DFT results

rev-vdW-DF2 gives SiHBr* → SiH* + Br* on the Si-terminated tetragonal WSi2(112) surface (remark: not checked against measurements; the surface itself rearranges) a reaction energy (each species adsorbed separately) of -0.33 eV.

RPBE//rev-vdW-DF2 predicts that transfer of the CH3C(CH2)CHC(CH2)CH2 ligand from adsorbed Ru(CH3C(CH2)CHC(CH2)CH2) to the Ru(10-15) surface, giving Ru* and CH3C(CH2)CHC(CH2)CH2* (remark: this method puts whole depositions too far uphill) has a reaction energy (each species adsorbed separately) of -0.04 eV.

optB88-vdW//rev-vdW-DF2 predicts that the reaction Rh(EtCp)(cod)* → Rh(cyclo[CH2CH2CHCHCH2CHCHCH])(EtCp)* + H* on Rh(211) (cod: 1,5-cyclooctadiene) (remark: this method puts whole depositions too far uphill) has a reaction energy (each species adsorbed separately) of -1.02 eV.

ωB97M-V//r²SCAN+rVV10 with a CCSD(T) cluster correction gives the etch step (*O)Si(CH3)3 + FNO(g) → (*O)SiF(CH3)2 + CH3(NO)(g) (FNO replacing CH3) on α-cristobalite SiO2(101) with 2.4 OSiMe3 and 2.4 OH per nm² (1.63 nm² cell) (remark: not checked against measurements; a structure isn't fully relaxed) a reaction energy (from the separated reactants to the adsorbed products, before desorption) of -2.56 eV.

RPBE//rev-vdW-DF2 predicts that Al(CH2CHCH2)Cl2* → AlCl2* + CH2CHCH2* on Al/Ni-terminated NiAl(110) (remark: this method puts whole depositions too far uphill) has a reaction energy (each species adsorbed separately) of 0.16 eV.

r²SCAN+rVV10 gives the reaction HfCp2Cl2 → Hf(C5H5)2Cl* + Cl* (HfCp2Cl2 = dichlorobis(cyclopentadienyl)hafnium) at a full inhibitor layer of acetic acid (bound by AcOH → C2H3O2* + ½ H2; 6.7 per nm²), less one molecule per cell, on clean (111) facet of Cu (simulation cell cross-section 1.48 nm²) (remark: not checked against measurements; a product has no bond to the surface, and might desorb; the inhibitors move aside, over an unknown barrier) a reaction energy (from the separated reactants to the adsorbed products) of 0.52 eV.

optB88-vdW//rev-vdW-DF2 predicts that the step RuO3(OH)* + H* → RuO3* + H2O* on RuAl(100) with Al termination (remark: this method puts whole depositions too far uphill) has a reaction energy (each species adsorbed separately) of 1.12 eV.

HSE06-D3(BJ)//r²SCAN+rVV10 gives the reaction Cl* + H* → HCl(g) (recombinative desorption) at neighbouring atoms of two dimers in one row (Si-Cl and Si-H) on otherwise H-terminated Si(001)-(2×1) with one Sn atom as the dimer partner of the first atom (periodic surface cell, 2.36 nm²) (remark: not checked against measurements) a reaction energy (to the separated products) of 3.15 eV.